Simulation summary

1. Ir(c-CCHCHCHCH)(C<sub>2</sub>H<sub>4</sub>)<sub>2</sub>* → Ir(C<sub>2</sub>H<sub>4</sub>)<sub>2</sub>* + c-CCHCHCHCH* on Ir(211): harmonic transition-state theory on RPBE//rev-vdW-DF2 (remark: an adsorbate's ring lies on the surface, and has nearly left its metal; the barrier may be too low, as DFT didn't follow the whole path) log10(k<sub>f</sub>/s⁻¹) at 200 °C 5.3, log10(k<sub>f</sub>/s⁻¹) at 300 °C 6.5, log10(k<sub>f</sub>/s⁻¹) at 400 °C 7.4
2. reaction Ru(CH3)Cp(CO)2* → Ru(cyclo[CCHCHCHCH])(CH3)(CO)2* + H* on Ru(0001) precovered with 10.1 H per nm², simulation cell of 1.59 nm² in the surface plane: harmonic transition-state theory on RPBE//rev-vdW-DF2 (remark: the search may have missed a lower arrangement of the layer; may be too fast, as any rise to the separated fragments isn't counted) log10(k<sub>f</sub>/s⁻¹) at 200 °C 7.0, log10(k<sub>f</sub>/s⁻¹) at 300 °C 8.1, log10(k<sub>f</sub>/s⁻¹) at 400 °C 8.8, log10 of the reactive sticking probability at 300 °C, assuming no blocking by the layer -11.4
3. the reaction Mo((CH3)3CN)2Cl2* → Mo((CH3)3CN)Cl2* + (CH3)3CN* on Mo(110) precovered with 14.3 Zn per nm², 1.75 nm² cell: harmonic transition-state theory on RPBE//rev-vdW-DF2 (remark: an adsorbed state may be short-lived; the barrier may be far too high, as the top wasn't joined to the reactant; no saddle, as the path falls straight to the products; may be too fast, as any rise to the separated fragments isn't counted; the reactant is unbound in this method, so this means little) log10(k<sub>f</sub>/s⁻¹) at 200 °C -1.0, log10(k<sub>f</sub>/s⁻¹) at 300 °C 1.3, log10(k<sub>f</sub>/s⁻¹) at 400 °C 2.9